DFT results

We ran harmonic transition-state theory on r2SCAN+rVV10//rev-vdW-DF2 on MoO$_2$Cl* → MoOCl* + O* on Mo(321) (remark: the same calculation in rev-vdW-DF2 missed its lab check on barriers) and found that its log10 of the forward rate constant in s⁻¹ (200 °C) is 8.7, its log10 of the forward rate constant in s⁻¹ (300 °C) is 9.4, its log10 of the forward rate constant in s⁻¹ (400 °C) is 9.9 and its log10 of the backward rate constant in s⁻¹ (300 °C, per site at unit coverages) is 5.2.